First-principles data

We ran DFT-LDA on MgZnPbVO₆ (R3) (remark: doubtful: it includes the strain energy of another functional's geometry) and found that its energy of formation is -2.11 eV/atom.

We ran HSE06 hybrid DFT on SrCa₃Pt₂Pd (R3m) (R3m ordering, 25% unlike pairs) (remark: doubtful: it includes the strain energy of another functional's geometry) and found that its energy of formation is -0.79 eV/atom.

We ran GGA-PBEsol on Sr3Sb2P (P-62m) and found that its energy of formation is -0.99 eV/atom.

We ran HSE06 hybrid DFT on ScCu₅ (F4̄3m) and found that its energy of formation is -0.15 eV/atom.

We ran SCAN on K₂NiH₄ (I4/mmm) (remark: doubtful: it includes the strain energy of another functional's geometry) and found that its energy of formation is -0.27 eV/atom.

We ran PET-OMat-S (machine-learned potential) on Mg₂Y₃Al (P3̄m1) and found that its energy of formation is -0.23 eV/atom.

When Pt₂AgIn₄ (R3̄m) is calculated with optB88-vdW (remark: doubtful: it includes the strain energy of another functional's geometry), the energy of formation is -0.32 eV/atom.

We ran HSE06 hybrid DFT on KLuO₂ (P6₃/mmc) and found that its energy of formation is -2.86 eV/atom.

When MgLaNi₂Sb₂ (P3̄m1) is calculated with MS0, the energy of formation is -0.68 eV/atom.

We ran GGA-PBEsol on PbMn2Cl6 (P-31m) and found that its energy of formation is -1.09 eV/atom.

When spinel CuRh₂S₄ (Fd3̄m) is calculated with SCAN (remark: doubtful: it includes the strain energy of another functional's geometry), the energy of formation is -0.60 eV/atom.

When Ca₂UP₂O₁₀ (C2/m) is calculated with GGA-PBEsol, the energy of formation is -2.83 eV/atom.

When Sr₂PtAuIn₁₂ (I4/mmm) is calculated with PET-OMAD-S (machine-learned potential), the energy of formation is -0.32 eV/atom.

When MgBeZn₂Se₄ (Ama2) is calculated with HSE06 hybrid DFT, the energy of formation is -0.99 eV/atom.

We ran vdW-DF2 on In₂PdAu₃Sn₃ (P3m1) (remark: doubtful: it includes the strain energy of another functional's geometry) and found that its energy of formation is -0.01 eV/atom.

We ran GGA-PBEsol on Ga₈Al₄AsPSb₁₀ (Cm) and found that its energy of formation is -0.13 eV/atom.